First-principles data

We ran WC on a neutral As vacancy in GaAsS3Se in P1 (36-atom cell, from the pure elements) (remark: doubtful: it includes the strain energy of another functional's geometry) and found that its E_form is 1.53 eV.
We ran DFT-r2SCAN on a neutral O_{i} center in tetragonal CdZnSnSe4 in No. 82 (35-atom host supercell, chemical potentials taken from the elemental phases) and found that its E_form is -0.21 eV.
When a neutral Sr vacancy (site 1 of 2) in Sr3HfNb2O9 in P4/mmm (30-atom cell, from the pure elements) is calculated with r2SCAN+rVV10, the E_form is 2.77 eV.
When a neutral Ge vacancy (site 3 of 10) in Ge10Si3C3 in P3m1 (48-atom cell, from the pure elements) is calculated with PET-MAD-S 1.6 (machine-learned potential) (remark: doubtful: a label or description may not fit the structure that was computed), the E_form is 0.70 eV.
We ran DFT-r2SCAN on a neutral v_{Lu} center in orthorhombic LuB2C in No. 55 (32-atom host supercell, chemical potentials taken from the elemental phases) and found that its E_form is 4.11 eV.
When a neutral v_{La} center in hexagonal LaPtBi in No. 186 (54-atom host supercell, chemical potentials taken from the elemental phases) is calculated with r2SCAN+SOC (remark: doubtful: it includes the strain energy of another functional's geometry), the E_form is 3.69 eV.
When a neutral v_{As} center (site 1 of 5) in trigonal In5AlAs5Sb in No. 156 (36-atom host supercell, chemical potentials taken from the elemental phases) is calculated with DFT (LDA) (remark: doubtful: it includes the strain energy of another functional's geometry), the E_form is 2.45 eV.
We ran SG4 on a neutral Pt_{Si} center (site 1 of 3) in tetragonal Y2PtNi3Si4 in No. 115 (30-atom host supercell, chemical potentials taken from the elemental phases) (remark: doubtful: it includes the strain energy of another functional's geometry) and found that its E_form is 1.06 eV.